Relaxed structures from a DFT study of interstitial Cu at the P core of the 90° Shockley partial in InP (F-43m)

They can include metastable forms and reference structures, such as a clean host or a free molecule. Learned potentials proposed many of the starting structures, and made any amorphous part.

The host after the guest has left (288 In and 288 P atoms, net moment 2 μB), relaxed in r2SCAN:
576
Lattice="20.4103 -20.5032 0.021 22.9027 20.5032 -0.0398 0 0 16.707" pbc="T T T"
P 21.136 -7.273 0.001
P 28.306 -7.254 0.005
In 23.547 -6.402 -0.001
In 30.706 -6.41 0.02
P 30.782 -3.865 0.022
P 23.684 -3.848 0.004
In 18.923 -3.002 -0.001
P 19.307 -0.461 0.002
P 3.589 -0.446 0.012
P 26.476 -0.426 -0.009
In 8.171 0.441 0.028
P 22.049 2.976 -0.006
P 29.313 2.953 0
In 24.476 3.848 -0.008
In 17.379 3.899 -0.003
P 31.857 6.325 0.015
P 17.436 6.437 -0.001
P 24.586 6.407 -0.01
In 19.831 7.279 -0.011
In 27.009 7.254 -0.007
P 19.84 9.827 -0.014
P 27.044 9.818 -0.02
In 15.044 10.648 0.012
In 22.236 10.686 -0.023
In 29.466 10.66 -0.016
P 15.011 13.189 0.047
In 17.404 14.023 -0.026
In 31.797 3.726 0.078
In 33.187 -3.097 0.229
In 14.545 0.594 0.202
P 33.901 -0.633 0.873
In 12.038 0.634 1.425
P 35.987 -0.635 1.71
P 12.745 -3.726 1.937
In 12.669 -6.32 2.025
P 29.949 -0.472 2.021
In 40.92 0.445 2.029
P 11.424 3.064 2
In 35.52 3.707 2.045
In 6.741 3.904 2.021
In 13.79 3.969 2.041
P 35.491 6.309 2.047
In 9.056 7.308 2.03
P 20.866 16.632 2.038
In 23.246 17.5 2.031
P 22.916 20.052 2.027
P 17.631 -17.513 2.064
In 20.033 -16.653 2.072
P 19.911 -14.099 2.077
P 27.081 -14.06 2.066
In 15.015 -13.286 2.078
In 22.311 -13.24 2.078
P 15.029 -10.701 2.079
P 22.285 -10.686 2.082
P 29.446 -10.665 2.077
In 31.86 -9.884 2.084
In 10.206 -9.79 2.095
In 17.456 -9.841 2.084
In 24.682 -9.816 2.085
P 31.849 -7.356 2.087
P 17.512 -7.271 2.094
P 24.722 -7.266 2.088
P 10.23 -7.197 2.084
In 19.941 -6.418 2.091
In 27.122 -6.405 2.086
P 20.084 -3.858 2.103
P 27.221 -3.855 2.081
P 5.226 -3.834 2.083
In 36.524 -3.14 2.061
In 7.644 -2.962 2.119
In 15.277 -2.955 2.063
In 22.513 -2.98 2.089
In 29.622 -3.015 2.093
P 15.842 -0.453 2.146
P 22.858 -0.435 2.095
In 4.765 0.434 2.102
In 18.235 0.416 2.127
In 25.287 0.451 2.057
P 4.388 2.977 2.056
P 18.487 2.967 2.088
P 25.666 2.993 2.087
In 20.887 3.842 2.089
In 28.127 3.827 2.088
P 20.993 6.398 2.081
P 28.217 6.396 2.085
P 13.837 6.493 2.077
In 30.659 7.218 2.101
In 16.25 7.271 2.085
In 23.397 7.268 2.079
P 16.247 9.809 2.092
P 23.431 9.828 2.069
P 30.696 9.807 2.074
In 18.642 10.658 2.079
In 25.84 10.685 2.066
P 18.599 13.204 2.071
P 25.81 13.248 2.052
In 20.983 14.079 2.057
In 28.223 14.103 2.054
In 34.236 -6.541 2.189
P 7.229 -0.411 2.212
P 33.004 2.867 2.207
P 34.179 -4.012 2.351
In 32.283 0.396 2.576
P 12.178 -0.405 3.846
In 37.115 0.422 3.908
P 39.61 -0.434 4.026
P 13.859 -7.197 4.144
In 11.605 -2.914 4.087
In 1.159 0.433 4.145
In 28.8 0.418 4.082
P 14.897 2.979 4.121
P 36.852 2.966 4.104
P 7.905 3.127 4.139
In 39.289 3.829 4.104
In 10.293 3.977 4.093
P 10.255 6.503 4.119
In 34.293 7.221 4.139
In 29.49 10.715 4.15
P 22.183 13.223 4.146
P 29.501 13.3 4.137
In 24.581 14.08 4.141
P 24.457 16.636 4.125
In 19.656 17.527 4.104
P 21.23 -17.523 4.165
In 23.616 -16.652 4.167
P 16.271 -14.111 4.161
P 23.502 -14.103 4.169
In 18.689 -13.256 4.165
In 25.889 -13.239 4.167
P 11.413 -10.69 4.176
P 18.674 -10.694 4.169
P 25.852 -10.694 4.173
In 28.246 -9.855 4.169
In 13.828 -9.789 4.159
In 21.086 -9.837 4.171
P 21.138 -7.279 4.175
P 28.247 -7.322 4.176
In 30.663 -6.585 4.18
In 16.311 -6.385 4.181
In 23.545 -6.406 4.174
In 9.023 -6.282 4.174
P 30.628 -4.069 4.162
P 23.678 -3.852 4.177
P 37.724 -3.906 4.16
P 16.423 -3.819 4.195
P 9.055 -3.669 4.176
In 3.95 -3.01 4.166
In 18.895 -2.985 4.19
In 26.086 -2.982 4.168
P 3.569 -0.461 4.156
P 26.402 -0.435 4.167
In 14.635 0.42 4.205
In 21.734 0.431 4.211
P 29.328 2.946 4.191
P 22.056 2.979 4.179
In 17.305 3.824 4.166
In 24.476 3.857 4.171
P 31.862 6.343 4.212
P 17.4 6.378 4.171
P 24.595 6.419 4.168
In 19.801 7.239 4.169
In 12.658 7.308 4.168
In 27.015 7.279 4.164
P 12.642 9.837 4.171
P 19.829 9.792 4.163
P 27.067 9.848 4.154
In 15.059 10.611 4.191
In 22.224 10.667 4.159
P 15.042 13.141 4.225
In 17.406 14.046 4.159
P 19.304 -0.447 4.256
In 8.265 0.622 4.309
In 31.831 3.757 4.288
In 32.925 -3.134 4.417
P 32.224 -0.649 5.047
In 10.954 0.631 5.79
P 30.183 -0.627 5.975
P 36.177 -0.497 6.039
In 40.828 0.424 6.141
P 17.599 -17.524 6.242
P 15.05 -10.664 6.246
P 5.216 -3.855 6.247
In 29.588 -3.119 6.239
In 7.63 -2.976 6.245
In 36.524 -3.045 6.227
P 4.386 2.987 6.24
P 11.417 3.089 6.188
In 28.105 3.85 6.247
In 35.635 3.835 6.234
In 13.837 3.882 6.234
P 13.825 6.428 6.245
P 35.55 6.4 6.224
In 9.059 7.303 6.22
P 23.429 9.821 6.248
P 30.69 9.84 6.244
In 18.64 10.643 6.248
In 25.84 10.673 6.244
P 18.605 13.189 6.234
P 25.806 13.235 6.23
In 20.98 14.09 6.227
In 28.218 14.086 6.224
P 20.852 16.648 6.196
In 23.234 17.513 6.206
P 22.871 20.064 6.173
In 20.011 -16.669 6.253
P 19.898 -14.11 6.258
P 27.081 -14.058 6.267
In 22.3 -13.251 6.261
In 15.066 -13.237 6.254
P 22.275 -10.695 6.263
P 29.447 -10.664 6.26
In 31.855 -9.861 6.286
In 10.209 -9.785 6.26
In 17.477 -9.827 6.258
In 24.673 -9.826 6.26
P 17.53 -7.265 6.256
P 24.709 -7.276 6.267
P 31.847 -7.329 6.293
P 10.229 -7.194 6.262
In 34.249 -6.541 6.321
In 19.956 -6.414 6.266
In 27.112 -6.437 6.269
In 12.668 -6.324 6.254
P 20.103 -3.858 6.268
P 27.188 -3.888 6.269
P 12.734 -3.728 6.256
In 22.533 -2.984 6.274
In 15.244 -2.93 6.303
P 7.067 -0.454 6.287
P 22.912 -0.442 6.287
In 4.665 0.44 6.25
In 18.08 0.426 6.326
In 25.325 0.455 6.281
P 18.462 2.967 6.263
P 25.661 3 6.265
In 20.875 3.834 6.264
In 6.746 3.905 6.259
P 20.987 6.393 6.261
P 28.213 6.413 6.254
In 16.234 7.24 6.262
In 23.394 7.261 6.256
In 30.643 7.266 6.268
P 16.248 9.778 6.274
P 34.212 -4.007 6.391
P 15.601 -0.383 6.415
P 33.214 2.938 6.364
In 33.873 0.45 6.644
P 10.531 -0.474 8.058
In 37.39 0.423 8.084
In 29.11 0.434 8.243
P 21.213 -17.529 8.347
P 16.275 -14.104 8.347
In 25.883 -13.2 8.346
In 13.84 -9.815 8.343
In 28.27 -9.803 8.347
P 13.892 -7.236 8.323
P 37.727 -3.941 8.29
P 16.48 -3.85 8.349
In 3.968 -2.996 8.339
In 11.28 -2.955 8.257
P 39.77 -0.453 8.276
P 26.621 -0.43 8.284
In 1.122 0.421 8.331
P 36.869 2.945 8.309
P 7.931 2.998 8.32
P 29.37 2.98 8.303
P 14.995 3.104 8.344
In 39.287 3.833 8.313
In 10.274 3.948 8.293
P 24.588 6.409 8.349
P 31.865 6.381 8.344
P 10.247 6.478 8.305
In 34.294 7.249 8.31
In 12.653 7.282 8.332
In 19.828 7.282 8.348
P 12.641 9.815 8.346
P 19.838 9.83 8.346
P 27.046 9.814 8.337
In 22.234 10.691 8.334
In 29.466 10.662 8.344
P 22.185 13.245 8.321
P 29.438 13.231 8.322
In 17.407 14.02 8.317
In 24.586 14.097 8.316
P 24.467 16.654 8.295
In 19.661 17.495 8.295
In 23.6 -16.658 8.35
P 23.504 -14.102 8.35
In 18.69 -13.251 8.351
P 11.412 -10.669 8.352
P 18.674 -10.687 8.352
P 25.87 -10.655 8.35
In 21.087 -9.828 8.354
P 21.143 -7.269 8.359
P 28.3 -7.257 8.359
In 8.948 -6.402 8.356
In 16.336 -6.41 8.35
In 23.555 -6.398 8.362
In 30.705 -6.425 8.376
P 30.769 -3.87 8.362
P 8.859 -3.837 8.356
P 23.706 -3.84 8.364
In 18.933 -2.996 8.364
In 26.123 -2.962 8.369
P 19.322 -0.456 8.368
P 3.576 -0.446 8.366
In 8.171 0.44 8.387
In 21.749 0.429 8.368
P 22.052 2.978 8.356
In 31.843 3.806 8.382
In 17.376 3.903 8.357
In 24.477 3.851 8.358
P 17.433 6.44 8.357
In 27.013 7.249 8.353
In 15.053 10.611 8.359
P 15.029 13.144 8.382
In 33.187 -3.139 8.535
In 14.541 0.596 8.56
P 33.912 -0.672 8.977
In 12.036 0.634 9.782
P 35.948 -0.686 9.872
P 12.745 -3.725 10.292
P 17.599 -17.562 10.429
In 19.995 -16.677 10.441
P 19.897 -14.117 10.437
P 27.081 -14.056 10.424
In 15.021 -13.292 10.442
In 22.297 -13.247 10.438
P 15.035 -10.704 10.436
P 22.285 -10.691 10.439
P 29.442 -10.655 10.435
In 17.46 -9.842 10.444
In 24.683 -9.812 10.443
P 24.736 -7.26 10.446
P 10.231 -7.198 10.44
In 27.136 -6.389 10.449
In 12.669 -6.319 10.382
P 5.221 -3.836 10.44
In 36.546 -3.167 10.394
In 15.277 -2.952 10.418
P 30.024 -0.45 10.427
P 22.959 -0.433 10.439
In 25.433 0.429 10.413
P 4.389 2.977 10.415
P 18.488 2.973 10.445
P 25.7 2.983 10.429
P 11.424 3.064 10.356
In 35.498 3.746 10.384
In 20.889 3.848 10.447
In 28.165 3.794 10.444
In 6.74 3.907 10.378
In 13.789 3.97 10.397
P 35.491 6.337 10.386
P 20.993 6.403 10.437
P 28.235 6.372 10.429
P 13.837 6.494 10.435
In 9.054 7.315 10.388
In 16.249 7.274 10.446
In 23.398 7.271 10.437
P 23.429 9.83 10.425
P 30.7 9.802 10.43
In 18.636 10.67 10.435
In 25.84 10.684 10.423
P 18.587 13.216 10.427
P 25.808 13.247 10.408
In 20.971 14.09 10.41
In 28.221 14.101 10.412
P 20.848 16.636 10.391
In 23.228 17.504 10.382
P 22.864 20.048 10.368
In 31.849 -9.858 10.451
In 10.209 -9.792 10.452
P 17.521 -7.27 10.451
P 31.836 -7.327 10.463
In 34.25 -6.593 10.514
In 19.951 -6.414 10.45
P 20.108 -3.853 10.459
P 27.267 -3.838 10.455
In 7.639 -2.963 10.475
In 22.543 -2.973 10.455
In 29.68 -2.998 10.476
P 15.844 -0.451 10.501
In 4.755 0.433 10.457
In 18.235 0.421 10.484
In 40.815 0.37 10.474
P 32.993 2.937 10.491
In 30.671 7.212 10.465
P 16.244 9.812 10.458
P 34.223 -4.084 10.612
P 7.222 -0.412 10.567
In 32.379 0.447 10.695
P 12.176 -0.406 12.199
In 36.017 0.351 12.261
In 11.601 -2.915 12.44
P 39.449 -0.45 12.423
In 10.294 3.982 12.448
P 21.222 -17.534 12.519
In 23.606 -16.65 12.521
P 16.225 -14.212 12.517
P 23.506 -14.098 12.523
In 18.64 -13.308 12.521
In 25.893 -13.219 12.522
P 11.414 -10.698 12.532
P 18.66 -10.732 12.523
P 25.875 -10.669 12.528
In 21.073 -9.853 12.527
In 13.827 -9.794 12.514
In 28.269 -9.798 12.526
P 21.144 -7.29 12.531
P 28.301 -7.256 12.536
P 13.86 -7.202 12.497
In 16.312 -6.387 12.533
In 23.554 -6.404 12.534
In 9.021 -6.288 12.53
P 37.736 -3.879 12.522
P 16.427 -3.819 12.546
P 23.715 -3.849 12.536
P 9.052 -3.673 12.53
In 3.937 -3.01 12.518
In 18.9 -2.983 12.537
P 3.55 -0.462 12.504
P 26.536 -0.432 12.537
In 1.126 0.413 12.489
In 21.769 0.426 12.536
P 36.683 2.861 12.457
P 14.898 2.979 12.474
P 22.073 2.977 12.524
P 7.908 3.129 12.492
In 39.182 3.682 12.463
In 17.304 3.83 12.522
In 24.5 3.845 12.52
P 17.399 6.385 12.532
P 24.605 6.409 12.514
P 10.257 6.508 12.473
In 19.799 7.247 12.524
In 34.293 7.211 12.499
In 12.657 7.319 12.522
In 27.029 7.262 12.511
P 12.642 9.849 12.525
P 19.824 9.8 12.517
P 27.071 9.835 12.503
In 22.219 10.672 12.512
In 29.494 10.703 12.509
P 22.173 13.227 12.498
P 29.501 13.291 12.493
In 17.393 14.08 12.514
In 24.571 14.082 12.493
P 24.443 16.637 12.476
In 19.678 17.604 12.465
In 30.703 -6.414 12.551
P 30.769 -3.876 12.577
In 26.133 -2.966 12.555
P 19.328 -0.447 12.596
In 14.633 0.42 12.557
P 29.346 2.941 12.557
In 31.837 3.716 12.65
P 31.873 6.317 12.568
In 15.057 10.633 12.556
P 15.032 13.162 12.593
In 33.149 -3.001 12.656
P 33.506 -0.482 12.707
In 29.011 0.375 12.66
In 8.263 0.623 12.661
In 10.954 0.633 14.143
In 40.791 0.359 14.419
P 11.419 3.09 14.54
P 22.867 20.059 14.538
P 17.572 -17.57 14.593
In 19.976 -16.687 14.595
P 19.888 -14.124 14.608
P 27.086 -14.052 14.617
In 15.044 -13.27 14.596
In 22.291 -13.254 14.609
P 15.041 -10.69 14.595
P 22.281 -10.695 14.616
P 29.453 -10.649 14.611
In 10.208 -9.797 14.617
In 17.466 -9.842 14.606
In 24.679 -9.813 14.612
In 31.855 -9.827 14.63
P 17.525 -7.277 14.606
P 24.734 -7.261 14.622
P 31.85 -7.295 14.64
P 10.227 -7.203 14.616
In 19.951 -6.421 14.613
In 27.138 -6.389 14.625
In 12.665 -6.328 14.605
P 5.212 -3.857 14.595
P 20.1 -3.864 14.613
P 27.278 -3.846 14.638
P 12.733 -3.731 14.606
In 7.627 -2.976 14.596
In 22.53 -2.987 14.615
In 36.552 -3.022 14.617
In 29.657 -2.887 14.649
P 7.063 -0.454 14.636
P 36.269 -0.495 14.628
P 22.913 -0.446 14.623
In 4.66 0.439 14.593
In 25.335 0.44 14.604
P 4.389 2.988 14.586
P 18.467 2.965 14.61
P 25.675 2.99 14.615
In 20.882 3.831 14.605
In 28.126 3.845 14.621
In 35.56 3.794 14.596
In 6.747 3.911 14.609
In 13.839 3.883 14.585
P 13.828 6.429 14.594
P 20.991 6.391 14.607
P 28.218 6.41 14.61
P 35.526 6.369 14.592
In 30.657 7.233 14.633
In 9.061 7.317 14.57
In 16.232 7.254 14.621
In 23.399 7.257 14.601
P 16.242 9.795 14.638
P 23.429 9.818 14.596
P 30.694 9.816 14.602
In 18.635 10.655 14.603
In 25.84 10.67 14.591
P 18.592 13.2 14.588
P 25.803 13.233 14.577
In 20.971 14.094 14.583
In 28.215 14.084 14.575
P 20.843 16.641 14.555
In 23.223 17.513 14.563
In 34.24 -6.473 14.685
In 15.242 -2.931 14.651
P 30.337 -0.459 14.653
In 18.085 0.424 14.661
P 34.214 -3.939 14.763
P 15.604 -0.385 14.761
P 33.151 2.872 14.764
In 33.791 0.361 15.098
P 10.531 -0.474 16.409
In 11.28 -2.956 16.607
P 39.826 -0.456 16.648
In 28.938 0.394 16.551
In 37.455 0.441 16.587
In 39.284 3.842 16.649
In 10.275 3.95 16.643
P 24.471 16.651 16.647
P 21.216 -17.529 16.683
In 23.602 -16.657 16.694
P 16.273 -14.099 16.696
P 23.507 -14.101 16.696
In 18.689 -13.25 16.698
In 25.885 -13.198 16.695
P 11.406 -10.692 16.711
P 18.671 -10.688 16.701
P 25.874 -10.653 16.701
In 13.831 -9.828 16.689
In 21.084 -9.831 16.702
In 28.273 -9.798 16.699
P 13.886 -7.246 16.672
In 8.948 -6.403 16.706
In 16.329 -6.417 16.697
P 16.471 -3.856 16.698
P 37.725 -3.944 16.686
P 8.859 -3.838 16.706
In 3.97 -2.996 16.69
In 26.093 -2.961 16.695
In 1.139 0.422 16.668
In 21.728 0.429 16.692
P 7.932 2.999 16.669
P 36.868 2.952 16.674
P 14.997 3.102 16.694
P 10.249 6.48 16.652
In 34.278 7.219 16.677
In 12.657 7.284 16.677
P 12.645 9.817 16.681
P 22.187 13.241 16.67
P 29.438 13.229 16.671
In 24.588 14.094 16.666
In 19.661 17.492 16.659
